Simulation summary

crystal & functional & remark & result \\
\hline
Sr₃Ta/a-HfO₂ & r2SCAN meta-GGA & a learned potential made the glass & work function of the parted electrode 2.642 eV \\
crystalline Ta₃NbN₄/a-HfO₂, interfacial oxygen 4.5 nm⁻² & r2SCAN meta-GGA & a learned potential made the glass & work function of the parted electrode 6.127 eV \\
largely disordered HfPb/a-Al₂O₃, interfacial oxygen 4.5 nm⁻² & r2SCAN meta-GGA & a learned potential made the glass & work function of the parted electrode 4.355 eV \\
Pb3Nb on amorphous ZrO2 & r2SCAN meta-GGA & a learned potential made the glass & work function of the parted electrode 3.902 eV; unrelaxed work of separation 0.350 J/m² \\